formula  system  method  result
Bi2 Pb1 Te4  sheet, bilayer, parallel stacking, Te above subsurface Te  DFT (LDA)  IP 5.26 eV
Bi2 Te3  sheet, parallel bilayer, Te-on-Bi stacking  DFT-HSE06  calculated lowest direct bandgap 1.080 eV